Q: What does r2SCAN+SOC give for ScGa2BN4 [P3m1] (on the lattice of ScAl2BN4)?
A: The computed smallest direct gap is 2.963 eV.

Q: What does PET-OMAD-S (machine-learned potential) give for Ti2MoIr [Fm-3m] (remark: without LO-TO splitting)?
A: The top optical phonon is 262 cm⁻¹.

Task: estimate the GGA-PBEsol result for ordered ZnS0.5Se0.5 [I2_12_12_1].
Answer: computed band gap 1.6 eV

Task: estimate the DFT-LDA result for CaZn2P2 [P-3m1] (-1% biaxial strain in the (0001) plane).
Answer: hole mass (harmonic mean over directions) 0.206 m_e, energy relative to the unstrained cell 2.206 meV/atom and mean in-plane stress, positive in tension -2.046 GPa